First-principles data

DFT-PBEsol gives WLiO3 [No. 221] a V/N of 11.5 Å^3/atom.
DFT-PBE predicts that Mn2Ti6BC4 [No. 166] has a V/N of 12.1 Å^3/atom.
rigid-ion Morse (force field) gives ordered Si0.5Ge0.5O2 [No. 65] (+3% axial strain in the [001] direction) a V/N of 9.0 Å^3/atom.
DFT-PBEsol predicts that Zn2HgS3 [No. 156] (-0.5% isotropic strain within the (0001) plane) has a V/N of 21.0 Å^3/atom.
DFT-PBEsol predicts that SnHf3O8 [No. 21] has a V/N of 13.8 Å^3/atom.
GFN1-xTB (tight binding) gives AlIn5N6 [No. 8] a V/N of 16.5 Å^3/atom.
DFT-PBE predicts that ordered W0.5Mo0.5O3 [No. 123] (pressure: 2.5 GPa) has a V/N of 13.8 Å^3/atom.
DFT-PBEsol gives YLaH6O6 [No. 174] a V/N of 9.2 Å^3/atom.
DFT-PBEsol predicts that PdCo [No. 59] (+1.5% isotropic strain within the (010) plane) has a V/N of 12.8 Å^3/atom.
PBE+D3(BJ) predicts that V2ZrHfS8 [No. 10] (ferromagnetic configuration) has a V/N of 18.8 Å^3/atom.
MACE-MPA-0 (machine-learned potential) predicts that ZrSrBaGeO6 [No. 216] has a V/N of 13.3 Å^3/atom.
optB88-vdW predicts that AuTlSe2 [I-4m2] (-1% biaxial strain in the (001) plane) has a V/N of 26.6 Å^3/atom.